Calculated properties

Mg segregated at the Σ3 (111)[11̄0] symmetric tilt grain boundary in fcc Rh, one segregated atom for every 0.75 nm² of boundary / DFT-PBEsol (remark: the same calculation in r2SCAN missed its lab check) / segregation energy from a substitutional site in bulk Rh (negative if bound) (most stable site) -0.09 eV